First-principles data

With TASK on r²SCAN geometries, we obtain for 3C-SiC:N (F-43m, 1.56% of Si sites, [N] = 7.6×10²⁰ cm⁻³) (periodic array of neutral dopants, at the undoped r2SCAN lattice, site symmetry 3m, no spin-orbit coupling) (remark: not checked against measurements) a theoretical band gap E$_{g}$ of the undoped host of 1.990 eV. Calculations on the Σ57 (227)[1-10] symmetric tilt boundary of a bcc tungsten bicrystal with RPBE (remark: not checked against measurements) yield a work of separation of 4.60 J m⁻². With rev-vdW-DF2, we obtain for I loss from SiIOC(CH$_{3}$)(CHC(CH$_{3}$)(O))* to give SiOC(CH$_{3}$)(CHC(CH$_{3}$)(O))* + I* on RhSi(011) (MnP-type, Si-terminated, axis convention b < a < c) a r(Si···I) of the scissile bond in the transition structure of 5.03 Å, a transition-state imaginary-mode wavenumber with immobile slab atoms, sign dropped of 30 cm⁻¹, a net adsorbate charge at the transition state from Bader analysis of -0.93 e and a ΔE$_{ZPE}$‡ for the forward reaction of -0.02 eV. Calculations on randomly distributed N interstitials in CuAl$_{2}$ in No. 140 (11.9 per 100 lattice sites) with r²SCAN on PBEsol geometries (remark: a cell changed shape, which a film might not allow) yield a N(E$_{F}$) of 0.26 states/(eV atom). With rev-vdW-DF2, we obtain for the band of the O-H stretch of weakly hydrogen-bonded OH bonded to Si (one mode per cell) at the reacting site after the step O-H* + GaMe3 → O-GaMe2* + CH4 on α-cristobalite SiO$_{2}$(101) slab bearing 4.9 single silanols (≡Si-OH) per square nanometer of surface (1.6 nm² cell) (remark: such values missed their lab check in r2SCAN+rVV10; the product may have lower forms) a wave number (harmonic) of 3441 cm⁻¹. With HSE06 on r²SCAN geometries, we obtain for a Zn atom (bonded to 4 O at 1.90 to 2.10 Å) in reduced-density amorphous InGaZnO$_{4}$ (ρ = 4.75 g cm⁻³) (defect-free, quenched sample 2) (remark: such values missed their lab check; a learned potential made the glass) a C_Q(⁶⁷Zn) of 34.5 MHz. With transition-state theory on r²SCAN+rVV10, we obtain for the reaction Al-O + HBr → Al-Br + H-O of one molecule with one Al-O bond in amorphous-phase Al$_{2}$O$_{3}$ (at one 1.74 Å bond picked as typical, with the attacked Al bonded to 4 O, and the leaving O to 3 Al at angles of 114° and 116° to the bond) (remark: not checked against measurements; a learned potential made the glass; other bonds change too; may be several orders of magnitude too high; the search is unsure in glasses with a metal; the highest of 2 saddles; includes the molecule's move from another atom, where it may react more easily; the attacked bond doesn't fully break; a higher saddle may lie on the way; the search may have missed a lower form; no tunnelling or back reaction) an intrinsic rate constant at 25 °C with the molecule in place at the bond (log10 of the value in s⁻¹) of -5.0. Calculations on aqueous Si–O scission in a Si(OSiH$_{3}$)$_{2}$F-OSiH$_{3}$ cluster used to model SiO$_{2}$ (H2O as the attacking species, H$_{2}$PO$_{4}$⁻ as the assisting anion) (3 further explicit waters, etchant at 1 mol/L, associative path) with ωB97M-V/SMD//B3LYP-D4 (remark: this method missed its lab check) yield a Gibbs energy change ΔG for forming the prereaction complex from the separated reactants at 25 °C of 25.2 kJ mol⁻¹, a free energy of the Si–O bond-forming transition state TS1 relative to the isolated reactants at 25 °C of 47.5 kJ mol⁻¹, a ΔG for forming the first intermediate, an adduct, from the separate reactants at 25 °C of 38.6 kJ mol⁻¹, a ΔG(separated reactants → TS2) at 25 °C (H transfer) of 40.7 kJ mol⁻¹, a second-intermediate free energy referenced to the free reactants (adduct, 25 °C) of 37.1 kJ mol⁻¹ and a Gibbs free energy of the third intermediate (adduct) relative to the separated reactants at 25 °C of 48.7 kJ mol⁻¹. Calculations on splitting of Si(CH$_{3}$)(OH)$_{2}$–OSiH$_{3}$ (a cluster mimicking low-k organosilica) at the Si–O bond by HF and H$_{3}$O⁺ acting together in water (3 further explicit waters, etchant at 1 mol/L, its parts already together, associative path) with LC-ωPBE-D3(BJ)/SMD//B3LYP-D4 (remark: this method missed its lab check; the change with temperature is unreliable) yield a log₁₀(k$_{TST}$/s⁻¹) per bond (80 °C, [preassociated etchant] = 1 M) of 1.5. With rev-vdW-DF2, we obtain for the reaction Ru(tmm)(CO)3* → Ru(CH2C(CH)CH2)(CO)3* + H* on Ru(0001) (tmm: trimethylenemethane) a r(C···H) of the scissile bond in the transition structure of 1.55 Å, a transition-state imaginary-mode wavenumber with immobile slab atoms, sign dropped of 818 cm⁻¹, a net adsorbate charge at the transition state from Bader analysis of -1.13 e and a ΔE$_{ZPE}$‡ for the forward reaction of -0.14 eV. Calculations on the gas-phase dissociative electron attachment e⁻ + SiMe2(OEt)2 → SiMe(OEt)2 + CH3⁻ with ωB97M-V//ωB97X-D3(BJ) (remark: not checked against measurements) yield a 0 K thermochemical threshold energy of 4.10 eV. With transition-state theory on rev-vdW-DF2//r²SCAN+rVV10, we obtain for the reaction MoCl5 → MoCl4* + Cl* at a full inhibitor layer of pyridine (bound by pyridine → C5H4N* + ½ H2; 4.7 per nm²) on bare Cu(111) surface (1.48 nm² cell, gas at 10 Pa) (remark: not checked against measurements; each molecule is taken to wait as the bound ion; from a constrained structure, not a true saddle; the adsorbed precursor is ionized, so this holds only at about one per cell; the inhibitors move aside, over an unknown barrier; the top may be a constrained point on the way into the layer; with estimated vibrations) an Arrhenius parameter E$_{a}$ for the rate constant from the adsorbed state at 400 °C of 1.56 eV, a log10 k$_{fwd}$ (k$_{fwd}$ in s⁻¹, adsorbed reactant) at 400 °C of 0.7 and a lg(r$_{f}$ / s⁻¹) per site, reverse reaction excluded, T = 400 °C of 0.7. Calculations on F on N's site next to a vacancy of Ga in wurtzite GaN in P63mc (charge 0, spin 1/2, about C1 symmetry, nucleus: Ga with 4 N at 1.94 to 1.95 Å, 4.74 Å from the atom with the most spin) with DD-PBE0 on HSE06 geometries (remark: rough, as it's sensitive to the k-mesh; the isotropic part lacks core polarization) yield an A$_{iso}$(⁶⁹Ga) of 6.48 MHz and an axial hyperfine coupling constant b of ⁶⁹Ga (with A∥ = a + 2b) of 1.79 MHz. With binary-encounter-Bethe (BEB) theory on Hartree-Fock orbitals with an ωB97M-V threshold, we obtain for gaseous Al(allyl)Me2 (name: (allyl)dimethylaluminium) (remark: not checked against measurements) a maximum of the total ionization cross section σ$_{ion}$(E) for electron collisions of 16.4 Å² and a position of the maximum in the electron ionisation cross-section of 70 eV. Calculations on gaseous Pt(mmp)2 (mmp: 1-methoxy-2-methyl-2-propoxo) with PBE0-D3(BJ) yield a shortest centre–ligand Pt–O bond length of 1.997 Å, a longest center-to-ligand Pt-O distance of 2.017 Å, an intrinsic atomic orbital charge on the central Pt of 0.77 e and an atoms-in-molecules (AIM) charge of the central Pt atom of 0.90 e. With LDA on r²SCAN+rVV10 geometries, we obtain for the 180° DW on (11-20) in wurtzite-type Al$_{0.708}$Sc$_{0.292}$N (the armchair inversion boundary, one random arrangement of 240 sites) (remark: not checked against measurements) a wall energy of 227 mJ/m² and a mean barrier for uniform one-step translation of the domain wall without kinks or nuclei of 169 mJ/m². With r²SCAN (VASP), we obtain for S on P's site at the coherent twin boundary on (111) in BP in F-43m (a rotation twin, charge +1) a Bader charge of S at the site nearest the fault plane of -1.2 e, a minimum S–B separation for the site nearest the fault plane of 1.991 Å, an off-center displacement of S at the site closest to the fault plane of 0.00 Å, a sulfur Bader net charge away from the fault (bulk-like site) of -1.2 e, a minimum S–B distance far from the fault plane of 1.988 Å and a distance of the S atom from its ideal site in the bulk-like region far from the fault of 0.00 Å. Calculations on the gas-phase dissociative ionization e⁻ + AsH2Me → AsH2⁺ + CH3 + 2 e⁻ with B2GP-PLYP-D3(BJ)//ωB97X-D3(BJ) (remark: not checked against measurements) yield a 0 K thermochemical threshold energy of 11.93 eV. Calculations on the recoil ejection of SiF from the surface of (100) face of silicon, 2×1 reconstructed and covered with one hydrogen per dimer atom, after 3.4 hydrogen atoms per square nanometer are swapped for fluorine (kick along the outward normal to the group SiF as a whole, which has 3 Si-Si bonds to the surface and whose Si lies 1.51 Å below the highest atom, 1.18 nm² cell at 0 K, one trajectory after a recoil of 8.689 eV) with r²SCAN molecular dynamics yield a local moment μ(SiF) (within atomic spheres, t = 101.8 fs) of 0.00 Bohr magnetons, a local moment μ(SiF) (within atomic spheres, t = 128.8 fs) of 0.22 Bohr magnetons and a local moment μ(SiF) (within atomic spheres, t = 160.3 fs) of 0.27 Bohr magnetons. With RPA@PBEsol//r²SCAN+rVV10, we obtain for SiH$_{4}$ adsorbed on germanium (100)-(2×1) with one OH and one H on every dimer, the OH groups lined up on the same side of the row (coverage 0.78 per nm², intact) (remark: not checked against measurements) an adsorbate binding energy E$_{b}$ (more negative = stronger binding) of -0.23 eV. With HSE06 ΔSCF on r²SCAN+rVV10 geometries, we obtain for an O atom (in C2H3O2; bonded to C, and to Zr of the surface; one of 2 alike) of reacted acetic acid (split into C2H3O2 (on Zr) and H (on O)) on clean monoclinic ZrO$_{2}$(-111) surface (coverage 0.75 per nm²) (remark: its lab check passed, but had no case like this; other products may be lower) an O 1s core-electron binding energy (CEBE) from the adsorbate-free substrate's vacuum level on a scale anchored to one measured line of 537.11 eV and an O 1s BE shift from the substrate signal of 1.93 eV. With PBEsol on HSE06 geometries, we obtain for a molybdenum interstitial defect in baddeleyite-type HfO$_{2}$ (charge -1, spin 1/2, about C1 symmetry, nucleus: Hf with 7 O at 2.12 to 2.27 Å and 1 Mo at 2.53 Å, 2.53 Å from the atom with the most spin) a Voronoi atomic spin population ρ of -0.004 electrons. With HSE06 on r²SCAN geometries, we obtain for a Ga atom (bonded to 5 O; 3.51 Å from the defect) at an O vacancy (charge 0; the missing O was bonded to 3 Ga; nearest metals Ga at 1.5 Å, Ga at 1.7 Å, Ga at 2.0 Å, Ga at 2.8 Å and Ga at 3.1 Å) in amorphous Ga2O3 (remark: such values missed their lab check; a learned potential made the glass) a C_Q (e²qQ/h) of ⁷¹Ga of 23.0 MHz. Calculations on a free-standing (011) film of 8 cation layers cut from polar orthorhombic (Pca21) Hf0.5Zr0.5O2 (polar axis c, Hf and Zr in alternate planes, with 4 H2O taken up on each face and 1 × (H⁺ taken off on the positive face and H⁺ added on the negative face) per 37 Å² cell) with r²SCAN+rVV10 (remark: not checked against measurements) yield an out-of-plane distance between metal-ion layers 7 and 8, numbered from the positively poled face of 1.707 Å.